{"formula": "monoclinic Ag₁₀In₃SnSb₂", "sg": "Pm, #6", "case": "V(In)⁰ center (next to 12 Ag), 32-atom cell, from the pure elements", "xc": "SOGGA", "remark": "doubtful: it includes the strain energy of another functional's geometry", "defect formation energy [eV]": 1.08}
{"formula": "monoclinic Sc₈AlInSe₂S₄", "sg": "C2/m, #12", "xc": "r²SCAN", "energy of formation [eV/atom]": -1.56}
{"formula": "AgCu3", "sg": "R-3m", "case": "(11-20) surface, 6.6 Å film", "xc": "GGA-PBEsol", "remark": "doubtful", "density of states within about 0.2 eV of the Fermi level [states/eV per atom]": 0.258}
{"formula": "rhombohedral Y₄Ag₃Ga", "sg": "R3̄m, #166", "case": "V(Y)⁰ center (next to 7 Ag and 1 Ga), 32-atom cell", "xc": "r²SCAN", "mean outward shift of the defect site's first shell of neighbours [Å]": 0.129, "largest shift of a host atom [Å]": 0.297}
{"formula": "monoclinic Ba₄Au₅Ge₃", "sg": "Cm, #8", "xc": "r2SCAN+rVV10+SOC", "density of states within about 0.4 eV of the Fermi level [states/eV per atom]": 0.362}
{"formula": "orthorhombic Ni₂Si (010)", "sg": "Pmmn, #59", "case": "5.6 Å film", "xc": "GGA-PBEsol", "density of states within about 0.2 eV of the Fermi level [states/eV per atom]": 0.699}
{"formula": "monoclinic Nb₃PS₆", "sg": "P2₁/m, #11", "xc": "GFN1-xTB (tight binding)", "volume [Å³/atom]": 16.4}
{"formula": "orthorhombic Mg₂MnSe₃ (100)", "sg": "Imm2, #44", "case": "8.4 Å film", "xc": "GGA-PBEsol", "remark": "not the ground state", "largest spin moment on one atom [μB]": 4.259}
{"formula": "Ba3Pb5", "sg": "Cmcm", "xc": "LDA", "density of states within about 0.4 eV of the Fermi level [states/eV per atom]": 0.498}
{"formula": "monoclinic Fe₃Co₂Pt₄", "sg": "C2/m, #12", "xc": "BLYP", "density of states within about 0.2 eV of the Fermi level [states/eV per atom]": 0.776, "spin polarisation near the Fermi level [%]": -48.88, "largest spin moment on one atom [μB]": 2.937}
{"formula": "orthorhombic Cd₂Zn₃S₂Se₃ (100)", "sg": "Imm2, #44", "case": "4.0 Å film", "xc": "HISS", "ionization energy [eV]": 6.54}
{"formula": "triclinic NaYP₂S₆", "sg": "P1̄, #2", "case": "V(P)⁰ center (site 1 of 2), 40-atom cell", "xc": "HSE06", "mean outward shift of the defect site's first shell of neighbours [Å]": -0.392, "largest shift of a host atom [Å]": 1.470}